Simulation summary

half-Heusler HfPbPt by PBEsol → formation energy -0.7 eV/atom
Au2Ir2Mg8RhRu3 in Pm by mBEEF (remark: doubtful: it includes the strain energy of another functional's geometry) → formation energy -0.3 eV/atom
BaSn2Sr3Te6 in P1 by PET-MAD-S 1.6 (machine-learned potential) → formation energy -1.4 eV/atom
Al2OSc6 in Fm-3m by HSE06 (remark: doubtful: it includes the strain energy of another functional's geometry) → formation energy -0.9 eV/atom